{"formula": "Cl_O defect in amorphous Ga2O3", "case": "at an O site with original Ga–O bond lengths of 1.86, 1.86 and 1.89 Å", "xc": "DFT (r2SCAN)", "remark": "a learned potential made the glass; not checked against measurements; one site in one model; one of its charges may have a lower form; may include the glass's own relaxation; includes a lasting rearrangement of the glass", "transition level ε(1+/1-) measured down from the CBM [eV]": -0.45}
{"formula": "interstitial H in amorphous In-Sn-Zn-O with an In:Sn:Zn atomic ratio of 3:1:2", "case": "average over sites", "xc": "DFT (r2SCAN)", "remark": "a learned potential made the glass; not checked against measurements; the RPA puts such levels lower in energy", "(+1/-1) transition level below the conduction band minimum (only hydride configurations counted for charge -1) [eV]": -1.35}